Calculated properties

compound	case	method	remark	result
Mo(NH₂)(CO) adsorbed on the Mo/N-terminated (001) surface of β-Mo₂N	-	RPBE//rev-vdW-DF2	the same calculation in rev-vdW-DF2 missed its lab check	ΔE_form, energy zero set by solid Mo and CH₄, H₂O, NH₃ and H₂ gases 2.01 eV
CHC(ads) on Si-terminated TiSi₂(111), C54 phase	-	rev-vdW-DF2	this method missed its lab check	reaction energy of formation from gaseous CH₄ and gaseous H₂ 2.88 eV
interstitial O in amorphous InGaZnO4 of low density (5.24 g/cm³)	at a site where it rests at charge 0 as a peroxide ion, with O bonded to Ga at 1.91 Å, Ga at 1.95 Å, and O bonded to In at 2.17 Å, Fermi level at the conduction band minimum, against ½O2	HSE06 (relaxed in HSE06)	a learned potential made the glass; not checked against measurements, and a related check on crystals missed; one site in one model; a lower form of another sort isn't counted	charged-state formation energy (q = -1) 0.51 eV
CH₃C(CH₂)C(CH₃)CH₃ on Ru(10-15)	-	r2SCAN+rVV10//rev-vdW-DF2	the same calculation in rev-vdW-DF2 missed its lab check	reaction energy of formation from gaseous CH₄ and gaseous H₂ 2.81 eV
CH3CH2CH2 adsorbed on Rh(211)	-	rev-vdW-DF2	this method missed its lab check	reaction energy of formation from gaseous CH₄ and gaseous H₂ 1.11 eV
fluorine incorporated in place of oxygen in an amorphous oxide of In, Ga and Zn in the atomic ratio 1:2:1	site: O, original neighbors: Zn 1.93 Å, Zn 1.94 Å, Zn 2.01 Å, Ga 2.02 Å, Fermi level: CBM, reference states: ½F₂ and ½O₂	HSE06 hybrid DFT	a learned potential made the glass; not checked against measurements; one site in one model	charged-state formation energy (q = +1) -1.18 eV; charged-state formation energy (q = -1) 0.27 eV
N(CH₃)₂ adsorbed on the (010) surface of ScSi with mixed Sc/Si termination (lattice parameters c < a < b)	-	RPBE//rev-vdW-DF2	the same calculation in rev-vdW-DF2 missed its lab check	formation energy referenced to gas-phase CH₄, NH₃ and H₂ 1.65 eV
vacant O site near the interface of SiO₂ on Si₃N₄	4.1 Å from interface 2 in a-SiO₂, coordinated by 2 Si, EF at the a-Si₃N₄ VBM, chemical potential referenced to O₂ molecules	r2SCAN meta-GGA	one site in one model; includes a wider rearrangement of the stack; not converged with the cell's size; not checked against measurements	ΔHf (q = -2) 10.55 eV
atomic iridium on the Ir(111) surface precovered with iodine at 5.8 atoms/nm²	1.03 nm² surface supercell	rev-vdW-DF2	this method missed its lab check on clean surfaces	formation energy relative to Ir(s) 0.82 eV; change in adsorption energy relative to the clean surface (positive = weaker binding) -1.01 eV
near-interface V_O, SiO₂ on the polar faces of GaN	4.8 Å inside the a-SiO₂ layer, measured from interface 2 with the N-face (000-1) of GaN, site bonded to 2 Si atoms, with the Fermi level at the GaN VBM and the O₂ molecule as the chemical-potential reference	HISS	one site in one model; not checked against measurements	ΔHf (q = +1) 4.40 eV; ΔHf (q = 0) 5.78 eV
self-trapped-hole peroxide state (q = +2) in a-In-Ga-Zn-O with In:Ga:Zn = 2:3:1	localized within a few Å of an O site at the valence band maximum, originally coordinated by two Zn (1.92, 1.94 Å) and one In (2.02 Å), Fermi level at the CBM, referenced to the pristine film	HSE06 hybrid DFT	a learned potential made the glass; not checked against measurements, and a related check on crystals missed; one site in one model	charged-state formation energy (q = +2) 3.87 eV
Al(acac)(CH₃) fragment (acac = acetylacetonate) on the Al/Ni-terminated NiAl(110) surface	acac: acetylacetonate	RPBE//rev-vdW-DF2	the same calculation in rev-vdW-DF2 missed its lab check	formation energy relative to Al(s), CH₄(g), H₂O(g) and H₂(g) 5.03 eV
N on O's site in amorphous Ga2O3	at an O site originally bonded to Ga at 1.82 Å, Ga at 1.87 Å, Ga at 2.16 Å, Fermi level at the conduction band minimum, against ½N2 and ½O2	HSE06 hybrid DFT	a learned potential made the glass; not checked against measurements, and a related check on crystals missed; a single hole may be bound too weakly; one site in one model	charged-state formation energy (q = 0) 4.64 eV
MoI₂ on Mo(111)	-	RPBE//rev-vdW-DF2	the same calculation in rev-vdW-DF2 missed its lab check	E_form (ref. Mo(s), HI(g), H₂(g)) -3.99 eV
Cu(CH₃N(CH₃)CH₂C(CH₃)O) adsorbate on the Cu(111) slab	-	optB88-vdW//rev-vdW-DF2	the same calculation in rev-vdW-DF2 missed its lab check	ΔE_form, energy zero set by solid Cu and CH₄, H₂O, NH₃ and H₂ gases 4.49 eV
CH2CNCH2 adsorbed on Ni/Si-terminated NiSi(111)	-	rev-vdW-DF2	this method missed its lab check; the surface itself rearranges	formation energy referenced to gas-phase CH₄, NH₃ and H₂ 3.00 eV
interstitial H near the interface of HfO2 on In-terminated InP(001)	0.1 Å into the amorphous HfO2 from interface 2, the lower cation-terminated (001) face of InP against HfO2, bonded to 1 O at charge +1, bonded to 1 O at charge -1, Fermi level at the VBM of InP, against H2 molecules	HSE06 hybrid DFT	one site in one model; the H stays a proton, with its electrons on the stack's own atoms; not checked against measurements	ΔHf (q = 0) 0.28 eV
Ni(CH3N(CH3)CH2C(CH3)O)(dmap) adsorbed on Ni-terminated δ-Ni2Si(100) (axes b < a < c)	dmap: 1-dimethylamino-2-propoxide	r2SCAN+rVV10//rev-vdW-DF2	the same calculation in rev-vdW-DF2 missed its lab check	ΔE_form, energy zero set by solid Ni and CH₄, H₂O, NH₃ and H₂ gases 7.54 eV
Cp adsorbed on Al/Co-terminated CoAl(110)	-	optB88-vdW//rev-vdW-DF2	the same calculation in rev-vdW-DF2 missed its lab check	reaction energy of formation from gaseous CH₄ and gaseous H₂ 4.77 eV
NH adsorbate on NbSi₂(10-12), Si-terminated	-	optB88-vdW//rev-vdW-DF2	the same calculation in rev-vdW-DF2 missed its lab check; the surface itself rearranges	reaction energy of formation from gaseous NH₃ and gaseous H₂ -1.13 eV
self-trapped-hole peroxide state (q = +2) in a-In-Ga-Zn-O with In:Ga:Zn = 1:1:4	on atoms within a few Å of an O site at the top of the valence band, originally bonded to Zn at 1.93 Å, Zn at 1.98 Å, Zn at 2.00 Å, Zn at 2.04 Å, Fermi level at the conduction band minimum, against the perfect film	DD-PBE0	a learned potential made the glass; not checked against measurements, and a related check on crystals missed; one site in one model	charged-state formation energy (q = +2) 4.35 eV
CCCCC/θ-CuAl₂(001) (Al-terminated)	-	r2SCAN+rVV10//rev-vdW-DF2	the same calculation in rev-vdW-DF2 missed its lab check; the surface itself rearranges	reaction energy of formation from gaseous CH₄ and gaseous H₂ 9.53 eV
MoBr adsorbate on Mo₅Si₃(110), Si-terminated	-	optB88-vdW//rev-vdW-DF2	the same calculation in rev-vdW-DF2 missed its lab check	E_form (ref. Mo(s), HBr(g), H₂(g)) -0.74 eV
interstitial O in amorphous In-Ga-Zn oxide (In:Ga:Zn = 3:1:1)	at a site where it rests at charge 0 as a peroxide ion, with O bonded to Zn at 2.01 Å, Zn at 2.01 Å, Zn at 2.09 Å, and O bonded to Zn at 1.95 Å, In at 2.42 Å, Zn at 2.46 Å, Fermi level at the conduction band minimum, against ½O2	HISS	a learned potential made the glass; not checked against measurements, and a related check on crystals missed; one site in one model	charged-state formation energy (q = 0) 0.85 eV; charged-state formation energy (q = -2) -1.32 eV
AlHI on the mixed aluminum/iridium-terminated IrAl (110) surface	-	r2SCAN+rVV10//rev-vdW-DF2	the same calculation in rev-vdW-DF2 missed its lab check; a bond is so stretched that an adsorbate may be little more than its pieces; some starts fell apart, so it may be short-lived	formation energy relative to Al(s) and HI(g) -3.76 eV
near-interfacial oxygen vacancy in the Al₂O₃/GaN(0001) system	2.9 Å inside the a-Al₂O₃ layer, measured from interface 2 with the N-face (000-1) of GaN, site bonded to 3 Al atoms, with the Fermi level at the GaN VBM and the O₂ molecule as the chemical-potential reference	HSE06 hybrid DFT	one site in one model; not checked against measurements	ΔHf (q = +1) 4.41 eV; ΔHf (q = 0) 5.71 eV
F_O in amorphous In-Zn oxide (In:Zn = 2:1)	threefold O site in the pristine host with Zn at 1.90 Å and In at 2.05 and 2.08 Å, EF = EC, ½F₂ and ½O₂ as references	r2SCAN meta-GGA	a learned potential made the glass; not checked against measurements; one site in one model; the ion has left its site, so it's more like an interstitial near a neutral vacancy; in a larger cell the conduction band may take its electrons; includes a lasting rearrangement of the glass	charged-state formation energy (q = -1) 0.52 eV
fluorine incorporated in place of oxygen in an amorphous oxide of In, Ga and Zn in the atomic ratio 2:1:3	at an O site with original Zn–O bonds of 1.94 and 1.97 Å and In–O bonds of 2.12 and 2.27 Å, EF at the CBM, referenced to ½F₂ and ½O₂	HSE06 hybrid DFT	a learned potential made the glass; not checked against measurements; one site in one model; the ion has left its site, so it's more like an interstitial near a neutral vacancy	charged-state formation energy (q = -1) 0.11 eV
N_O in amorphous In-Ga oxide (In:Ga = 2:1)	at an O site originally bonded to Ga at 1.85 Å, In at 2.17 Å, In at 2.18 Å, Ga at 2.23 Å, Fermi level at the conduction band minimum, against ½N2 and ½O2	r2SCAN meta-GGA	a learned potential made the glass; not checked against measurements, and a related check on crystals missed; one site in one model	charged-state formation energy (q = +1) 5.12 eV; charged-state formation energy (q = -1) 4.16 eV
fluorine-on-oxygen substitutional defect in In₂O₃ (amorphous)	EF = EC, relative to ½F₂ and ½O₂, O site with In neighbors at 2.15, 2.17, 2.20 and 2.33 Å in the pristine host	HSE06 hybrid DFT	a learned potential made the glass; not checked against measurements; one site in one model	charged-state formation energy (q = +1) -1.15 eV
an O vacancy near the interface of SiO2 on the polar faces of 4H-SiC	0.7 Å into the amorphous SiO2 from interface 2, the C face, (000-1), of 4H-SiC against SiO2, at a site bonded to 1 C + 1 Si, Fermi level at the VBM of 4H-SiC, against O2 molecules	HSE06 hybrid DFT	one site in one model; the defect moves or rebonds away from this site; not checked against measurements	ΔHf (q = -2) 10.41 eV
adsorbed (CH₃)₃CN species on the N-terminated (10-11) facet of ε-phase TaN	-	rev-vdW-DF2	this method missed its lab check	formation energy referenced to gas-phase CH₄, NH₃ and H₂ 0.56 eV